First-principles data

With PBEsol, we obtain for BaPtO2 (space group R-3m) an average DOS within approximately ±0.2 eV of the Fermi level of 1.883 states/eV per atom and an average electron speed at the Fermi level of 1.266 10⁵ m/s. Calculations on a two-dimensional (2D) nanosheet of NbW3S8 (uniaxial strain ε_xx = +2.4%, x ∥ shortest lattice vector) with r2SCAN yield an average DOS within approximately ±0.2 eV of the Fermi level of 0.262 states/eV per atom. With r2SCAN+rVV10, we obtain for NiInSn2 (space group P-6m2) (remark: doubtful) an average DOS within approximately ±0.2 eV of the Fermi level of 0.583 states/eV per atom. With PBE, we obtain for TaGeSi (space group I4mm) (on the lattice of WGeSi) an average DOS within approximately ±0.2 eV of the Fermi level of 0.270 states/eV per atom and an average electron speed at the Fermi level of 7.860 10⁵ m/s.